Computed values

Au1 Bi1 In2 Sn1 (P3m1), -1.5% biaxial strain in the (0001) plane by HSE12s -> computed Eg 0.0 eV
Al1 As1 In2 Sb2 (F222), on the lattice of In2AlPSb2 by OFR2 -> computed Eg 0.0 eV